Computed values

- orthorhombic TiCu2 intermetallic in Cmcm, (001) slab, 8.7-Å-thick slab: r²SCAN surface energy 1.77 J/m^2
- rhombohedral zirconium niobium carbide (ZrNb3C4) in R-3m, (11-20) slab, 4.8-Å-thick slab: GGA-PBE average nearest-neighbor distance 2.183 Å, slab thickness d between the centres of the outermost atoms 3.192 Å, shortest interatomic distance d_min 2.117 Å
- orthorhombic La2AuAgAl6 intermetallic in Cmm2, Cd incorporated on the Al sublattice (next to 1 Ag and 4 Al), site fraction 1/18: GGA-PBEsol ΔE_sub 0.57 eV
- rhombohedral manganese selenide (MnSe) in R-3m, neutral Mn vacancy defect, 28-atom supercell, Se-rich conditions: PET-OMat-S (machine-learned potential) defect formation energy -1.16 eV
- trigonal hafnium titanium vanadium nitride (HfTi4VN6) in P3m1: LDA density of states within about 0.4 eV of the Fermi energy 0.461 states/eV per atom
- Sn3SiGe4 in P3m1: GGA-PBEsol lattice constant a 4.219 Å, c-axis length 13.85 Å
- monoclinic Al5SbPAs3 in Cm: GGA-PBEsol cell volume per atom 23.5 A^3/atom
- trigonal copper indium aluminum oxide (Cu2InAlO4) in P-3m1, (10-10) slab, 5.3-Å-thick slab: LDA EA 4.81 eV
- rhombohedral ordered Mg0.4Zn0.6Te in R3m, (010) slab, 8.7-Å-thick slab: GGA-PBEsol surface energy 0.30 J/m^2
- monoclinic HfTiGe2O8 in Pm: PBE0 theoretical bandgap 6.00 eV
- full-Heusler MnCo2Sb, (110) slab, 8.4-Å-thick slab: r2SCAN+rVV10 electron work function 4.47 eV
- monoclinic ordered ZrSe1.5S0.5 in Cm, sheet, layer count 1: PBE+D3(BJ) average nearest-neighbor distance 2.618 Å, vertical distance between the top and bottom atoms 3.226 Å, lattice constant a 3.726 Å, cell parameter along the b axis 6.437 Å